Computed values

Ag2ZnPbS4 (I-4), -1.5% biaxial strain in the (001) plane
functional: r2SCAN+rVV10
remark: doubtful: the gap is so narrow that the bands may be crossed or inverted
computed E_gap: 0.02 eV

half-Heusler LiMgAs
functional: DFT (r2SCAN)
computed E_gap: 1.75 eV

Zn8S3Se5 (R3m)
functional: EV93
computed E_gap: 2.06 eV

LaSeO (I4/mmm)
functional: DFT (r2SCAN)
computed E_gap: 1.42 eV

AgAlSiS4 (I-4)
functional: hybrid DFT (HSE06)
computed E_gap: 3.65 eV

AgCuAl (Ama2)
functional: hybrid DFT (HSE06)
computed E_gap: 0.00 eV

AgHg2InSe2S2 (Cm)
functional: hybrid DFT (HSE06)
computed E_gap: 0.38 eV

ordered BeZnTe0.5Se1.5 (C2)
functional: HLE16
computed E_gap: 3.14 eV